First-principles data

We ran r2SCAN on BaYAg10 in Pmmm and found that its field gradient Vzz (Ba) is 8.79 ×10²¹ V/m², its field gradient's asymmetry (Ba) is 0.00, its quadrupole coupling size (Ba) is 50.2 MHz, its highest NQR line (Ba) is 25.1 MHz, its field gradient Vzz (Y) is 6.54 ×10²¹ V/m² and its field gradient's asymmetry (Y) is 0.33.